DFT results

## Cu2 Ga2 Y1 in P4/nmm, tetragonal, Ga_Cu× center (4-fold site), 30 atoms per supercell
BEEF-vdW results
DOS within ~0.4 eV of E_F: 0.437 states/eV per atom

## Ca3 Pt1 Zn8 in R3̄m, rhombohedral, V_Ca× center (16-fold site), 48 atoms per supercell
DFT-HSE06 results
DOS within ~0.4 eV of E_F: 0.343 states/eV per atom

## As1 Cu3 S4 in P4̄3m, cubic, Sb_As center, 1 out of 4
DFT-PBEsol results
DOS within ~0.4 eV of E_F: 0.384 states/eV per atom

## Mo1 Ni5 in F4̄3m, cubic, Re_Mo center, 1 out of 4
optB88-vdW results
DOS within ~0.4 eV of E_F: 1.069 states/eV per atom

## Y2RhPd in P4/mmm, Pt substituting for Pd, 1 in 8
DFT-PBEsol results
DOS within ~0.4 eV of E_F: 0.559 states/eV per atom

## B1 Fe1 in Cmcm, orthorhombic, Sc_Fe center, 1 out of 12
r²SCAN+rVV10 results
DOS within ~0.4 eV of E_F: 0.495 states/eV per atom
spin polarisation of the electronic states near the Fermi level: -29.02 %
M_tot per cell: 21.68 μB
largest local magnetic moment (spin contribution): 2.264 μB

## Au6 Cu1 Pd1 in P4/mmm, tetragonal
DFT-HSE06 results
DOS within ~0.4 eV of E_F: 0.244 states/eV per atom

## B3 Ru2 in P6₃/mmc, hexagonal, Na_Ru center, 1 out of 16
DFT-r2SCAN results
DOS within ~0.4 eV of E_F: 0.196 states/eV per atom

## A15 Ta₃Au, Mo_Ta center, 1 out of 24
DFT-PBEsol results
DOS within ~0.4 eV of E_F: 1.084 states/eV per atom

## Cu2 Mg1 in P6₃/mmc, hexagonal
DFT-HSE06 results
DOS within ~0.4 eV of E_F: 0.291 states/eV per atom

## Co3 Ge3 Ru1 Si1 in R3, rhombohedral, Si_Ru× center, 32 atoms per supercell
BEEF-vdW results
DOS within ~0.4 eV of E_F: 0.516 states/eV per atom
M_tot per cell: 0.002 μB
largest local magnetic moment (spin contribution): 0.001 μB

## NbCuAl2 in P4/mmm, neutral N interstitial, 32-atom cell
BEEF-vdW results
DOS within ~0.4 eV of E_F: 0.307 states/eV per atom

## Sc8C3NS3 in R-3m
DFT-r2SCAN results
remark: doubtful: the average over energy may be far from the value at the Fermi level itself, and can even change the other way
DOS within ~0.4 eV of E_F: 0.295 states/eV per atom

## Ag1 Ti2 in I4/mmm, tetragonal, Au_Ti center, 1 out of 18
DFT-HSE06 results
DOS within ~0.4 eV of E_F: 0.477 states/eV per atom

## C2 Hf3 N2 Ti1 in P4/mmm, tetragonal
DFT-HSE06 results
DOS within ~0.4 eV of E_F: 0.223 states/eV per atom

## SnSi7 in P21/m, In substituting for Sn, 1 in 8
DFT-r2SCAN results
DOS within ~0.4 eV of E_F: 0.132 states/eV per atom

## TaNb2Ge6 in C222
DFT (LDA) results
DOS within ~0.4 eV of E_F: 0.350 states/eV per atom

## Nb5Si4 in P63/mcm, Ge substituting for Si (8-fold site), 1 in 16
SG4 results
DOS within ~0.4 eV of E_F: 0.540 states/eV per atom

## Ru6Al5P in Immm, neutral Al-on-Ru antisite (next to 6 Al, 2 P and 6 Ru), 24-atom cell
r²SCAN+D3(BJ)-ATM results
DOS within ~0.4 eV of E_F: 0.256 states/eV per atom

## Ag3 S8 Zr3 in R3̄m, rhombohedral, In_Ag center (6-fold site), 1 out of 6
TM results
DOS within ~0.4 eV of E_F: 0.070 states/eV per atom

## Ag1 Se3 Sn2 Te1 in R3̄m, rhombohedral, Sn_Te× center, 28 atoms per supercell
DFT-PBEsol results
DOS within ~0.4 eV of E_F: 0.347 states/eV per atom

## DyCoGa5 in P4/mmm, neutral Ga vacancy (12-fold site), 28-atom cell
DFT-r2SCAN results
remark: doubtful: the cells may be in different spin or electronic states, so their differences needn't come from the stated change
DOS within ~0.4 eV of E_F: 0.613 states/eV per atom
spin polarisation of the electronic states near the Fermi level: -40.43 %
M_tot per cell: 19.38 μB
largest local magnetic moment (spin contribution): 4.817 μB

## Ag4 Ca1 La1 Mg2 in R3̄m, rhombohedral, V_Ag× center (14-fold site), 32 atoms per supercell
DFT-HSE06 results
DOS within ~0.4 eV of E_F: 0.495 states/eV per atom

## B9 Pb1 Ru8 in R3m, rhombohedral, closely spaced impurity pair
DFT-HSE06 results
DOS within ~0.4 eV of E_F: 0.206 states/eV per atom

## CaFeNiSi2 in I-4m2, Mo substituting for Fe, 1 in 5
DFT-HSE06 results
DOS within ~0.4 eV of E_F: 0.296 states/eV per atom

## C4 Hf1 Si1 Ti6 in P6̄m2, hexagonal
HSEsol results
DOS within ~0.4 eV of E_F: 0.312 states/eV per atom

## Al8 Ca1 Sr3 in P3m1, trigonal, Nᵢ× center, 36 atoms per supercell
DFT-HSE06 results
DOS within ~0.4 eV of E_F: 0.386 states/eV per atom

## Ga4 Ir1 La2 Rh3 in P4̄m2, tetragonal, Nᵢ× center, 30 atoms per supercell
r²SCAN+SOC results
DOS within ~0.4 eV of E_F: 0.414 states/eV per atom

## MAX-phase V₂GaC, Mn_Ga center, 1 out of 8
DFT-r2SCAN results
DOS within ~0.4 eV of E_F: 0.560 states/eV per atom
spin polarisation of the electronic states near the Fermi level: -3.76 %
M_tot per cell: 2.403 μB
largest local magnetic moment (spin contribution): 3.822 μB

## Al3 Rh1 Ru2 in P3̄m1, trigonal, V_Al× center (next to 2 Rh and 6 Ru), 36 atoms per supercell
TM results
DOS within ~0.4 eV of E_F: 0.697 states/eV per atom

## Au4 Mg2 Pd1 Zn1 in P4/mmm, tetragonal, Pd_Au× center, 32 atoms per supercell
mBEEF results
DOS within ~0.4 eV of E_F: 0.304 states/eV per atom

## Ir5Sn7 in I4mm, Co substituting for Ir (9-fold site), 1 in 15
DFT (LDA) results
DOS within ~0.4 eV of E_F: 0.408 states/eV per atom